Simulation summary

Crystal, Symmetry, Functional, Result, experiment
NbS2Br2, C2/m, r²SCAN, "electron effective mass for density of states calculations 1.52 m₀; electron effective mass in the lightest direction 0.84 m₀; electron effective mass in the heaviest direction 3.60 m₀; energy of the next band above the CBM at the same k-point, relative to the CBM 0.65 eV; density of states effective mass of holes m_dh 4.73 m₀; hole effective mass in the lightest direction 1.32 m₀", -
orthorhombic InCrO3, Pnma, r2SCAN+U, "electron effective mass for density of states calculations 0.35 m₀; closest approach in energy of the next band to the lowest conduction band in the vicinity of the CBM 0.97 eV; electron effective mass in the lightest direction 0.32 m₀; electron effective mass in the heaviest direction 0.41 m₀; energy of the next band above the CBM at the same k-point, relative to the CBM 1.06 eV; density of states effective mass of holes m_dh 3.89 m₀", -
rhombohedral SrZrN2, R-3m, r2SCAN+rVV10, "electron effective mass for density of states calculations 0.77 m₀; electron effective mass in the lightest direction 0.27 m₀; electron effective mass in the heaviest direction 0.30 m₀; energy of the next band above the CBM at the same k-point, relative to the CBM 4.55 eV; density of states effective mass of holes m_dh 0.95 m₀; hole effective mass in the lightest direction 0.43 m₀", -
rhombohedral cesium tin chloride, R3c, r2SCAN+rVV10, "electron effective mass for density of states calculations 2.96 m₀; electron effective mass in the lightest direction 0.95 m₀; electron effective mass in the heaviest direction 1.32 m₀; energy of the next band above the CBM at the same k-point, relative to the CBM 0.15 eV; density of states effective mass of holes m_dh 0.81 m₀; hole effective mass in the lightest direction 0.78 m₀", -
hexagonal yttrium oxycyanamide, P6_3/mmc, r²SCAN, "electron effective mass for density of states calculations 0.85 m₀; electron effective mass in the lightest direction 0.66 m₀; electron effective mass in the heaviest direction 1.61 m₀; energy of the next band above the CBM at the same k-point, relative to the CBM 0.17 eV; density of states effective mass of holes m_dh 6.95 m₀; hole effective mass in the lightest direction 2.36 m₀", -
paratellurite (tellurium dioxide), -, r²SCAN, "electron effective mass for density of states calculations 2.67 m₀; electron effective mass in the lightest direction 0.99 m₀; electron effective mass in the heaviest direction 1.33 m₀; energy of the next band above the CBM at the same k-point, relative to the CBM 1.17 eV; density of states effective mass of holes m_dh 6.84 m₀; hole effective mass in the lightest direction 2.29 m₀", -
orthorhombic Ca2MnAs2, Cmc2_1, r²SCAN, "electron effective mass for density of states calculations 0.67 m₀; electron effective mass in the lightest direction 0.29 m₀; electron effective mass in the heaviest direction 1.12 m₀; energy of the next band above the CBM at the same k-point, relative to the CBM 0.36 eV; density of states effective mass of holes m_dh 2.73 m₀; hole effective mass in the lightest direction 0.81 m₀", -
orthorhombic thallium chloride, Cmcm, r2SCAN+rVV10, "electron effective mass for density of states calculations 0.56 m₀; electron effective mass in the lightest direction 0.31 m₀; electron effective mass in the heaviest direction 0.38 m₀; energy of the next band above the CBM at the same k-point, relative to the CBM 0.96 eV; density of states effective mass of holes m_dh 0.89 m₀; hole effective mass in the lightest direction 0.36 m₀", "TlCl (Pm-3m): hole mass = 0.58 m_e (along [100], polaron mass, X point, parallel to 100, cyclotron resonance); TlCl (phase not stated): electron mass = 0.551 m_e (polaron mass, at 5 K or lower, cyclotron resonance)"